Simulation summary

According to CCSD(T)//ωB97X-D3(BJ), the electron-induced loss of a singly charged chlorine cation from gas-phase GeCl₂(CO) leaving neutral GeCl(CO) and 2 free electrons (remark: not checked against measurements) has a thermochemical onset at 0 K of 16.73 eV.
At the harmonic transition-state theory on r²SCAN+rVV10//rev-vdW-DF2 level, the reaction MoH* → Mo* + H* on Mo/N-terminated β-Mo2N(001) (remark: the same calculation in rev-vdW-DF2 missed its lab check on barriers) shows a log10 of the forward rate coefficient in s⁻¹ at 200 °C of 9.4, a log10 of the forward rate coefficient in s⁻¹ at 300 °C of 10.1, a log10 of the forward rate coefficient in s⁻¹ at 400 °C of 10.6 and a log10 k_b (s⁻¹ per site, unit coverages) at 300 °C of 12.0.
According to HSE06, Si in an interstitial position in beta-gallium(III) oxide (remark: this charge state isn't settled) has a distance between Si and its nearest neighbor O in the +4 charge state of 1.62 Å and a distance between Si and its nearest neighbor O in the +2 charge state of 1.68 Å.
According to LAK ΔSCF on r²SCAN geometries, the O atom (of those within 4 Å) whose 1s level changes most at an O vacancy (charge +2) in amorphous In₂O₃ (a-In₂O₃) (remark: not checked against measurements; a learned potential made the glass; without the cell's charged background, about 0.2 eV higher per unit of positive charge; some sites aren't minima in HSE06; some sites include a lasting rearrangement of the glass) has an O 1s XPS binding-energy shift from the element's mean in the defect-free film (16-site average) of 0.34 eV, a lowest of 16 site-resolved oxygen 1s binding-energy shifts, with the oxygen mean in the defect-free film taken as zero of -0.51 eV, a highest of 16 site-resolved oxygen 1s binding-energy shifts, with the oxygen mean in the defect-free film taken as zero of 1.08 eV, an average O 1s binding energy shift of the 9 O atoms coordinated by 3 In, with respect to the O average in the defect-free film of 0.11 eV and an average O 1s binding energy shift of the 7 O atoms coordinated by 4 In, with respect to the O average in the defect-free film of 0.64 eV.
At the r2SCAN level, an O atom (bonded to 3 In and 1 Zn; 3.05 Å from the defect) at an O vacancy (charge 0; the missing O was bonded to 3 In and 1 Ga; nearest metals In at 1.7 Å, Ga at 1.7 Å, In at 2.6 Å, In at 2.8 Å and In at 3.5 Å) in non-crystalline In–Ga–Zn oxide with [In]:[Ga]:[Zn] = 3:1:1 (remark: such values missed their lab check; a learned potential made the glass) shows a NQCC C_Q for ¹⁷O of -2.17 MHz and an EFG asymmetry parameter η of 0.61.
At the r2SCAN level, an O atom (bonded to 1 Ga and 3 Zn; 3.09 Å from the defect) at an O vacancy (charge 0; the missing O was bonded to 2 In, 1 Ga and 1 Zn; nearest metals Ga at 1.7 Å, In at 2.1 Å, In at 2.4 Å, Zn at 2.7 Å and Zn at 2.9 Å) in amorphous In-Ga-Zn oxide (In:Ga:Zn = 2:1:3) (remark: not checked against measurements; a learned potential made the glass; it may ionize in a larger cell; with the core hole its sign may differ) shows an initial-state O 1s core-level shift (CLS) from the mean O binding energy in the defect-free film of -0.20 eV and an initial-state O 1s core-level binding energy shift relative to the same atom in the defect-free structure of 0.03 eV.
At the RPBE ΔSCF on r²SCAN+rVV10 geometries level, a surface Al atom (bonded to 6 Ni and 3 Al, and to O of the adsorbate; 0.2 Å above the adsorbate-free surface's top heavy atom) beside intact adsorbed N2O on clean NiAl(110) (coverage 1.08 per nm²) (remark: its lab check passed, but had no case like this; at best metastable, as a reacted form is lower) shows a ΔBE(Al 2p3/2) vs. the substrate peak of 0.24 eV.
At the PBE0-D3(BJ)//ωB97X-D3(BJ) level, ion-pair production in the gas phase (e + Cr(OH)₂ → Cr(OH)⁺ + OH⁻ + e) (remark: not checked against measurements) shows a thermochemical onset at 0 K of 10.06 eV.
At the transition-state theory on ωB97M(2)//PBE0-D3(BJ) level, the gas-phase reaction AlH2(iPr) → AlH3 + propene (remark: not checked against measurements) shows a log10 k∞ (s⁻¹) at 200 °C of -0.9, a log10 k∞ (s⁻¹) at 300 °C of 1.5 and a log10 k∞ (s⁻¹) at 400 °C of 3.2.
According to LAK on r²SCAN geometries, interstitial H (charge 0; as H on metal; nearest metals Zn at 1.8 Å, Zn at 1.8 Å, Zn at 2.5 Å, Zn at 2.6 Å and Ga at 2.8 Å) in low-density non-crystalline InGaZnO₄ (mass density 5.53 g/cm³) (remark: not checked against measurements; a learned potential made the glass; the structure isn't a minimum in HSE06; this form is never the stable one in HSE06) has an overall ESR hyperfine broadening from In, Ga and H nuclei (standard deviation σ) of 13.2 mT, an overall ESR hyperfine broadening from In, Ga and H nuclei (standard deviation σ, single dominant nucleus excluded) of 2.6 mT and a normalized participation ratio of the spin density (~170-atom cell) of 0.056.
According to optB88-vdW//rev-vdW-DF2, HCO* dissociation to CO* + H* at the (211) surface of rhodium (remark: the same calculation in rev-vdW-DF2 missed its lab check) has an energy barrier for the surface reaction from the adsorbed initial state of 0.11 eV.
At the LAK + Landauer transport level, Cl impurity at the hcp Ru (101̄2)[12̄10] symmetric tilt GB (substituting for Ru, 5.84 solute atoms per nm²) (remark: the same calculation in r2SCAN missed its lab check on pure metals' clean boundaries; may not be converged) shows an additional specific resistance due to the solute of 0.35 fΩ m², an ASR (area-specific resistance) of 0.900 fΩ m², a ⟨R⟩, average electron reflection probability of 61.1 % and a ballistic Landauer conductance per unit area of 0.6790 ×10¹⁵ S/m².